Within r2SCAN+rVV10, diethylzinc adsorbed on a full inhibitor layer of aniline (bound by aniline → C6H6N* + ½ H2; 4.5 per nm²), less one molecule per cell, on bare TiN(100) slab (A = 1.78 nm² per cell) (remark: its electronic state is in doubt) is found to have a d(H_ads–Ti_surf), shortest of 2.31 Å, a precursor Zn height above the top non-hydrogen atom of the undisturbed layer of -1.3 Å and a Bader net charge of the adsorbate of -0.01 e. Within rev-vdW-DF2//r2SCAN+rVV10, the reaction SiH3(NSi2H6) → SiH3* + NSi2H6* at a full inhibitor layer of aniline (bound by aniline → C6H6N* + ½ H2; 5.4 per nm²), less one molecule per cell, on clean Cu(111) surface (A = 1.48 nm² per cell) (remark: not checked against measurements; the inhibitors move aside, over an unknown barrier) is found to have an E_TS relative to the separated reactants of 0.90 eV, a surface reaction barrier starting from the adsorbed state of 1.23 eV and a transition-state destabilization by the inhibitor (positive if raised), inhibited minus uninhibited surface at their respective best sites of 0.65 eV. The reaction HfCp2Cl2 → Hf(C5H5)2Cl* + Cl* (HfCp2Cl2 = dichlorobis(cyclopentadienyl)hafnium) at a full inhibitor layer of butanethiol (bound by BuSH → C4H9S* + ½ H2; 6.1 per nm²), less one molecule per cell, on clean W(110) surface (A = 1.48 nm² per cell) was studied in rev-vdW-DF2//r2SCAN+rVV10 (remark: not checked against measurements; a product has no bond to the surface, and might desorb; the reference layer relaxed to a lower form), where its ΔE_r for forming the adsorbed products from the non-interacting reactants equals 0.71 eV. The reaction MoO2(acac)* + H2 → (MoO2(acac)·H2)* (with its H-H bond parted) on hydroxylated monoclinic ZrO2(-111), with 4.5 bridging OH per nm², carrying the product of O-H* + MoO2(acac)2 → O-MoO2(acac)* + Hacac (cell footprint 1.33 nm², gas pressure set to 10 Pa) was studied in transition-state theory on rev-vdW-DF2//r2SCAN+rVV10 (remark: not checked against measurements; a lower path may exist; its electronic state is in doubt; the product can fall back, so it assumes a further step that takes 1 s; with estimated vibrations), where its common logarithm of the net per-site reaction rate in s⁻¹ at 150 °C, competition from other reactions ignored equals -18.4, its common logarithm of the net per-site reaction rate in s⁻¹ at 250 °C, competition from other reactions ignored equals -14.7, its common logarithm of the net per-site reaction rate in s⁻¹ at 350 °C, competition from other reactions ignored equals -14.0 and its common logarithm of the net per-site reaction rate in s⁻¹ at 450 °C, competition from other reactions ignored equals -13.6. Tricarbonyl(2,3-dimethylbutadiene)ruthenium adsorbed on chlorinated monoclinic HfO2(-111), with 2.3 terminal Cl and 6.9 bridging Cl per nm² (1.31 nm² cell) was studied in r2SCAN+rVV10 (remark: not checked against measurements; includes the strain of a crowded layer), where its non-dissociative adsorption energy (negative if bound) equals -0.62 eV. MoF6 adsorbed on β-Si3N4(0001) with 6.0 Si-H and 6.0 NH per nm² (1.50 nm² cell, gas at 10 Pa) was studied in transition-state theory on optB88-vdW//r2SCAN+rVV10 (remark: not checked against measurements; includes a rearrangement of the surface; the adsorbed molecule has a nearly broken bond), where its common logarithm of the fraction of sites occupied by the intact molecule at equilibrium at 250 °C, disregarding reactions equals -0.2. The reaction [C6H15O3Si]* + HfCp2Me2 → Me* + [C6H15O3Si]Hf(C5H5)2Me* (HfCp2Me2 = bis(cyclopentadienyl)dimethylhafnium) at a full inhibitor layer of trimethoxy(propyl)silane (bound by Si(nPr)(OMe)3 → SiC6H15O3* + ½ H2; 1.9 per nm²) on clean Ru(0001) surface (cell footprint 1.57 nm², gas pressure set to 10 Pa) was studied in transition-state theory on r2SCAN+rVV10 (remark: not checked against measurements; an unconfirmed saddle; with estimated vibrations), where its log10(A / s⁻¹) for the reaction from the adsorbed state at 250 °C equals 10.6 and its log10[k(250 °C)/s⁻¹] for the adsorbed precursor state reacting equals 0.3. Within r2SCAN+rVV10, tricarbonyl(trimethylenemethane)ruthenium adsorbed on bare amorphous Al2O3 (1.11 nm² cell) (remark: one patch of a glass that a learned potential made; the adsorbed molecule has a nearly broken bond) is found to have a d(C_ads–Al_surf), shortest of 2.02 Å, a d(Ru_ads–O_surf), shortest of 2.17 Å, a maximum fractional increase in the molecule's Ru-C bond length upon adsorption of 53 % and a Bader net charge of the adsorbate of -0.11 e. Tricarbonyl(trimethylenemethane)ruthenium adsorbed on a full inhibitor layer of benzoic acid (bound by PhCOOH + OH* → C7H5O2* + H2O; 3.4 per nm²) on amorphous SiO2 surface with an OH density of 4.1 nm⁻² (cell footprint 1.45 nm², gas pressure set to 10 Pa) was studied in transition-state theory on ωB97M-V//r2SCAN+rVV10 (remark: not checked against measurements; one patch of a glass that a learned potential made; the slab has a lower form; with estimated vibrations), where its common logarithm of the fraction of sites occupied by the intact molecule at equilibrium at 250 °C, disregarding reactions equals -7.7. Bis(ethylcyclopentadienyl)ruthenium adsorbed on a full inhibitor layer of butanethiol (bound by BuSH + OH* → C4H9S* + H2O; 4.1 per nm²), less one molecule per cell, on amorphous MoO3 with 4.1 OH per nm² (a model of molybdenum's native oxide) (1.46 nm² cell) was studied in transition-state theory on HSE06-D3(BJ)//r2SCAN+rVV10 (remark: not checked against measurements; one patch of a glass that a learned potential made; with estimated vibrations), where its Arrhenius activation energy of molecular desorption at 250 °C equals 0.72 eV, its decadic logarithm of the molecular desorption rate constant in s⁻¹ at 150 °C equals 9.6, its decadic logarithm of the molecular desorption rate constant in s⁻¹ at 250 °C equals 11.3 and its decadic logarithm of the molecular desorption rate constant in s⁻¹ at 350 °C equals 12.4. Within RPBE//r2SCAN+rVV10, the reaction Ru(acac)3 → Ru(acac)2* + acac* (Ru(acac)3 = tris(acetylacetonato)ruthenium) on clean Pt(111) surface (A = 1.67 nm² per cell) (remark: r2SCAN+rVV10 missed its lab check on barriers; a higher saddle may lie on the way; its electronic state is in doubt; the saddle may be that of another motion) is found to have an E_TS relative to the separated reactants of 2.84 eV. The reaction Ru(Et-chd)* + H2 → RuH(Et-chd·H)* on amorphous Ta2O5 with 4.7 OH per nm², carrying the product of Ru(PhEt)(Et-chd) → RuC8H12* + C8H10* (and then C8H10 leaves to the gas) (A = 1.27 nm² per cell) was studied in r2SCAN+rVV10 (remark: one patch of a glass that a learned potential made; the path runs on past a lower product; the precursor's own reaction is doubtful; the slab has a lower form), where its r(H–C) for the bond formed, product structure equals 1.27 Å and its r(Ru–H) for the bond formed, product structure equals 1.66 Å. The reaction Hf(NMe2)4 → C8H23HfN4* + H* (by C-H scission; Hf(NMe2)4 = tetrakis(dimethylamido)hafnium) on bare TiC(100) slab (cell footprint 1.21 nm², gas pressure set to 10 Pa) was studied in transition-state theory on r2SCAN+rVV10 (remark: this method missed its lab check on sticking probabilities), where its log10(A / s⁻¹) for the reaction from the adsorbed state at 250 °C equals 14.4 and its log10[k(250 °C)/s⁻¹] for the adsorbed precursor state reacting equals 4.7. Within rev-vdW-DF2//r2SCAN+rVV10, HfCl4 adsorbed on a full inhibitor layer of butylphosphonic acid (bound by BuPO3H2 → PC4H10O3* + H*; 2.8 per nm²) on wurtzite CoO(0001) with 5.7 bridging OH per nm² (a model of native cobalt oxide) (A = 1.40 nm² per cell) (remark: not checked against measurements; it binds more strongly between the inhibitors; this method nearly closes the oxide's gap) is found to have a non-dissociative adsorption energy (negative if bound) of -1.31 eV. Within transition-state theory on rev-vdW-DF2//r2SCAN+rVV10 (no better than guessing on published processes), the initial uptake of bis(cyclopentadienyl)dimethylhafnium with no inhibitor on bare Cu(111) surface relative to amorphous Al2O3 with 7.2 OH nm⁻² (P_prec = 10 Pa) (remark: this method missed its lab check on sticking probabilities; first steps on ideal surfaces, not a film's selectivity; one patch of a glass that a learned potential made; the limits are for a further step that takes 1 s or no time; the slab has a lower form; this approach missed its lab check on selectivity; uptake on Cu(111) may be too high) is found to have a lower bound on the base-10 logarithm of the uptake rate on Cu(111) relative to Al2O3 at 150 °C of -10.2, a lower bound on the base-10 logarithm of the uptake rate on Cu(111) relative to Al2O3 at 250 °C of -8.0, a lower bound on the base-10 logarithm of the uptake rate on Cu(111) relative to Al2O3 at 350 °C of -6.4, a log10(uptake rate on Cu(111) / uptake rate on Al2O3) at 150 °C, upper limit of -6.5 and a log10(uptake rate on Cu(111) / uptake rate on Al2O3) at 250 °C, upper limit of -5.3. Within transition-state theory on r2SCAN+rVV10, the reaction Hf(NEtMe)4 → Hf(NEtMe)3* + NEtMe* (with further changes of bonds; Hf(NEtMe)4 = tetrakis(ethylmethylamido)hafnium) on hydroxylated wurtzite ZnO(0001), with 5.6 bridging OH per nm² (1.08 nm² cell, gas at 10 Pa) (remark: this method missed its lab check on sticking probabilities; crowded by its periodic images; includes a rearrangement of the surface; other bonds change too; the polar slab has an unscreened field) is found to have a common logarithm of the net per-site reaction rate in s⁻¹ at 150 °C, competition from other reactions ignored of 4.1, a common logarithm of the net per-site reaction rate in s⁻¹ at 250 °C, competition from other reactions ignored of 4.0, a common logarithm of the net per-site reaction rate in s⁻¹ at 350 °C, competition from other reactions ignored of 3.9 and a common logarithm of the net per-site reaction rate in s⁻¹ at 450 °C, competition from other reactions ignored of 3.7.